With HSE06, we obtain for Sc3VRu4 (P4/mmm) (remark: doubtful: it includes the strain energy of another functional's geometry) a formation energy from the elements of -0.69 eV per atom. Calculations on gold substituting for copper (site 1 of 2) in Co₇Ag₅Cu₂ (P3m1) (25% Au substitution) with PBEsol yield a density of states N(E) averaged over approximately E_F ± 0.4 eV of 0.767 states/eV per atom, a spin polarisation of the electronic states near the Fermi level of -56.78 %, a total spin moment per cell of 23.37 μ_B and a maximum atom-resolved spin moment of 1.755 μ_B. Calculations on the (001) surface of PdNi4 (C2/m) (5.3 Å film) with SevenNet-l3i5 (machine-learned potential) yield a surface formation energy of 2.49 J/m^2. Calculations on bismuth substituting for antimony in InGaAsSb (P222₁) (substituted fraction x = 1/8) with r2SCAN yield a ΔE_sub of 0.48 eV. Calculations on the BaAsF (010) surface (C2/m) (8.9 Å thick film) with vdW-DF3-opt1 yield a VBM depth below vacuum of 2.68 eV. Calculations on a neutral hafnium-on-aluminum antisite in Ti₂Al₂Hf₂C₅ (R3̄m) (33-atom supercell, referenced to the pure elements) with PBEsol yield a formation enthalpy of 0.43 eV. Calculations on Hf₂SeS₃ (Pm) with r2SCAN+D3(BJ) yield a formation energy from the elements of -1.80 eV per atom. Calculations on the Zr₂NiS₄ (010) surface (Cm) (7.3 Å thick film) with SevenNet-l3i5 (machine-learned potential) yield a surface formation energy of 0.74 J/m^2. Calculations on TiNbV (P4/nmm) with PET-OMat-S (machine-learned potential) (remark: without LO-TO splitting) yield a highest phonon wavenumber at q = 0 (without LO–TO splitting) of 256 cm-1. With WC, we obtain for Sn substituting for Ta in Ba4Ta2O9 (P63/m) (1 in 4) a total spin moment per cell of 0.994 μ_B and a maximum atom-resolved spin moment of 0.176 μ_B. With PBEsol, we obtain for TaV₂W₂Si₁₀ (I4/mmm) a density of states N(E) averaged over approximately E_F ± 0.4 eV of 0.286 states/eV per atom. With SevenNet-l3i5 (machine-learned potential), we obtain for a neutral vacancy on the silicon sublattice (9-fold site) in HfNi₆Si₄ (P6̄m2) (33-atom supercell, referenced to the pure elements) a formation enthalpy of 2.13 eV. Calculations on CdAt₂ (R3̄m) with M06 yield a theoretical largest eigenvalue gap in the neighborhood of the Fermi level of 2.453 eV and a theoretical electronic gap between occupied and empty levels of 2.453 eV. Calculations on the (110) surface of Zn2SeTe (I-42d) (18.6 Å film) with PBEsol yield a surface formation energy of 0.37 J/m^2. With PBEsol, we obtain for the PtNi₂Ga (100) surface (I4̄m2) (7.5 Å thick film) a surface formation energy of 2.14 J/m^2. Calculations on a sheet of In₄SeS₃ with r2SCAN yield a reciprocal of the direction-averaged inverse hole effective mass of 4.008 m₀. With HSE06, we obtain for Hf4PtAu7Al4 (F-43m) (far pair) a density of states N(E) averaged over approximately E_F ± 0.4 eV of 0.239 states/eV per atom. Calculations on nickel substituting for aluminum (6-fold site) in Al₂SiO₅ (Pnnm) (substituted fraction x = 1/8) with r2SCAN yield a total spin moment per cell of 1 μ_B and a maximum atom-resolved spin moment of 0.908 μ_B. With PBEsol, we obtain for cadmium substituting for zirconium in ferroelectric orthorhombic ZrO₂ (25% Cd substitution) a total spin moment per cell of 2 μ_B and a maximum atom-resolved spin moment of 0.465 μ_B. With WC, we obtain for scandium substituting for cobalt in Heusler MnCo₂Si (substituted fraction x = 1/16) a total spin moment per cell of 39.96 μ_B and a maximum atom-resolved spin moment of 3.086 μ_B. Calculations on the Hf₄RhIn (110) surface (P4/mmm) (6.8 Å thick film) with r2SCAN yield a ⟨d_NN⟩ of 2.852 angstrom, an extent of the slab's atomic coordinates along the surface normal of 5.143 angstrom and a minimum nearest-neighbour distance of 2.697 angstrom. With r2SCAN+D3(BJ), we obtain for a sheet of AsP (C2/m) (1 ML) a VBM depth below vacuum of 6.03 eV. Calculations on the Ca₂Mg₄Zn (0001) surface (R3̄m) (7.4 Å thick film) with HSEsol (remark: doubtful: it includes the strain energy of another functional's geometry) yield a surface formation energy of 0.70 J/m^2. With r2SCAN+SOC, we obtain for N substituting for S (site 1 of 2) in La4PtSeS2 (P2/m) (1 in 8) (remark: doubtful: it includes the strain energy of another functional's geometry) a ΔE_sub of 2.38 eV.